{"compound": "FeNi2Ge", "space_group": "P4/mmm", "system": "+2% biaxial strain in the (001) plane", "method": "PBEsol", "remark": "not the ground state", "lattice constant a [Å]": 3.601, "lattice constant c [Å]": 3.517, "density [g/cm³]": 8.951, "mean distance to the nearest neighbour [Å]": 2.517, "shortest distance from Ni to its first shell of neighbours [Å]": 2.517, "longest distance from Ni to its first shell of neighbours [Å]": 2.546}